Q: What does DFT (r2SCAN) give for tetragonal silver mercury tin telluride (Ag2HgSnTe4) (I-42m)?
A: The net magnetic moment is 0.00 μB per atom.

Task: estimate the r2SCAN+D3 result for Na3VO4 (I-42m).
Answer: volume 14.5 Å³ per atom